Within r²SCAN on HSE06 geometries, a nearest-neighbor Mg_B–Mg_B pair in h-BN (space group P6_3/mmc) (at the measured lattice, charge -1, spin 1/2, about C1 symmetry, nucleus: B with 3 N at 1.38 to 1.46 Å, 1.38 Å from the atom with the most spin) (remark: this charge is never the stable one) is found to have a ¹¹B quadrupolar coupling constant C_Q of 3.65 MHz and an atomic spin population (Voronoi partitioning) of -0.010 electrons.